DFT results

A neutral Bi vacancy (6-fold site) in Li4Ba3Bi4 (space group C2/m) (33-atom cell, from the pure elements) was studied in r²SCAN, where its formation energy equals 2.84 eV.
Within PBEsol, a neutral niobium vacancy (8-fold site) in tetragonal Ru5Nb3B2 (space group P4/mbm) (40-atom cell, μ_i = μ_i(pure element)) (remark: doubtful) is found to have a formation energy of 2.88 eV.
Neutral interstitial nitrogen in monoclinic ordered In0.125Al0.875N (space group Cm) (32-atom cell, μ_i = μ_i(pure element)) was studied in r2SCAN+D3(BJ)-ATM, where its formation energy equals 4.02 eV.
A neutral Al-on-Cu antisite (next to 4 Al and 8 Pt) in RuPt4Cu2Al (space group P4/mmm) (32-atom cell, from the pure elements) was studied in MACE-MPA-0 (machine-learned potential), where its formation energy equals -1.81 eV.
Within r2SCAN+rVV10, neutral interstitial barium in rhombohedral Cr2Tl2BaO8 (space group R-3m) (26-atom cell, μ_i = μ_i(pure element)) is found to have a formation energy of -0.22 eV.
Neutral interstitial magnesium in hexagonal In3Ni3Mg2 (space group P6_3/mcm) (32-atom cell, μ_i = μ_i(pure element)) was studied in r²SCAN, where its formation energy equals -0.04 eV.
Within rev-vdW-DF2, a neutral Hf vacancy (site 2 of 2) in Hf2Nb2TiC5 (space group R3m) (40-atom cell, from the pure elements) (remark: doubtful: it includes the strain energy of another functional's geometry) is found to have a formation energy of 7.22 eV.
A neutral Se vacancy (next to 3 Ca, 2 Ge and 1 Sn) in Ca2SnGeSe4 (space group P2/m) (32-atom cell, from the pure elements) was studied in PBEsol, where its formation energy equals 3.02 eV.
A neutral tin vacancy (site 1 of 3) in hexagonal Sn6Ta6La (space group P6/mmm) (26-atom cell, μ_i = μ_i(pure element)) was studied in HSE06 (remark: doubtful: it includes the strain energy of another functional's geometry), where its formation energy equals 4.48 eV.
Within r²SCAN, a neutral platinum vacancy in rhombohedral Ga4Pd3Pt (space group R3) (32-atom cell, μ_i = μ_i(pure element)) is found to have a formation energy of 1.82 eV.
Neutral interstitial yttrium in rhombohedral Tl2YRbCl6 (space group R3) (30-atom cell, μ_i = μ_i(pure element)) was studied in PBEsol, where its formation energy equals 0.51 eV.
A neutral silver vacancy (3-fold site) in monoclinic PtAg3F7 (space group Cm) (33-atom cell, μ_i = μ_i(pure element)) was studied in PBEsol, where its formation energy equals 0.75 eV.
Within HSE06, a neutral iridium vacancy (next to 3 Bi and 6 Y) in trigonal BiIrY (space group P31m) (27-atom cell, μ_i = μ_i(pure element)) (remark: doubtful: it includes the strain energy of another functional's geometry) is found to have a formation energy of 0.53 eV.
A neutral Zn interstitial in MgHgZnS3 (space group P3m1) (48-atom cell, from the pure elements) was studied in LDA (remark: doubtful: it includes the strain energy of another functional's geometry), where its formation energy equals 1.07 eV.
A neutral Sr-on-Sn antisite (8-fold site) in Sr5Au2Sn5 (space group C2/m) (36-atom cell, from the pure elements) was studied in PBEsol (remark: doubtful: a label or description may not fit the structure that was computed), where its formation energy equals 1.21 eV.
Within PET-MAD-S 1.6 (machine-learned potential), a neutral Rh vacancy in TiRh2Sn (space group I4/mmm) (32-atom cell, from the pure elements) is found to have a formation energy of 1.59 eV.